Simulation summary

| formula | space group | system | method | result | expt. |
|---|---|---|---|---|---|
| tetragonal zircon BiO4V | I4_1/amd, #141 | at 3 GPa | HSE06 | calculated minimum direct band gap 3.529 eV | - |
| Nb4AsP3 | C2 | -1% biaxial strain in the (001) plane | PET-OMat-S (machine-learned potential) | mean atomic volume 16.3 A^3/atom | - |
| Li2TeO3 | Cc | +1% biaxial strain in the (100) plane, other dimensions held | PBE | calculated minimum direct band gap 3.161 eV | - |
| CoNi2Ru | F-43m, #216 | - | SevenNet-l3i5 (machine-learned potential) | frequency of the lowest Γ-point optical mode (negative values denote imaginary frequencies) 142.4 cm-1 | - |
| Ge2O8SiZr | Pmmm, #47 | - | SevenNet-l3i5 (machine-learned potential) | K_0 212 GPa | - |
| GeO4Si | Cmmm, #65 | - | r2SCAN | transverse elastic wave velocity in the polycrystal 5.851 km s⁻¹; Debye temperature derived from elastic moduli 944.7 K | - |
| tetragonal Cu2HgI4 | - | -2.4% biaxial strain in the (100) plane | GFN1-xTB (tight binding) | harmonic average of the effective mass of holes over crystal directions 1.199 m0; E_strained − E_unstrained 3.804 meV/atom; mean in-plane stress σ_∥ (positive = tensile) -0.794 GPa | - |
| lonsdaleite (C) | P63/mmc | - | HSE06@PBE | calculated electronic band gap 4.34 eV | C (diamond, Fd-3m): band gap = 5.4 eV (300 K) |